First-principles data

At the r2SCAN level, Ba2GaSn2 (C2/m, No. 12) shows a states at Fermi level with spin-orbit coupling of 0.31 per eV per atom.
According to HSE06, Tl3Sr2BiO8 (R3m, No. 160) has a theoretical least direct gap of 2.45 eV, a theoretical band gap with spin-orbit coupling of 2.28 eV and a theoretical least direct gap with spin-orbit coupling of 2.37 eV.
At the r2SCAN level, K2PbNb2O7 (I4/mmm, No. 139) shows a volume of 14.5 Å³/atom.
According to r2SCAN, Ga17Al12 (I-43m, No. 217) has a density of 5.00 g/cm³.
At the r2SCAN level, U2TiS5 (Pnma, No. 62) shows a band centre from the Fermi level (filled shells, S 3p) of -3.99 eV.
According to r2SCAN, Mg7(HAsO4)4(AsO4)2 (P-1) has a theoretical band gap of 4.39 eV.
According to r2SCAN, La2Ni4RhGe3 (P-4m2, No. 115) (remark: metallic, and in good metals electrons carry most of the heat) has a bulk over shear modulus of 3.53, a longitudinal sound speed of 4.63 km/s, a transverse sound speed of 2.10 km/s, a mean sound speed of 2.37 km/s, a Debye temperature of 275 K and a minimum lattice thermal conductivity of 0.74 W/(m K).
At the r²SCAN+rVV10 level, C26H38Cl2N2O4Ru2 (P-1, No. 2) shows an electron mass (at 2° from [10−1]) of 2.7 m_e, an electron mass (at 24° from [1−10]) of 11 m_e and an electron mass (at 10° from [111]) of 30 m_e.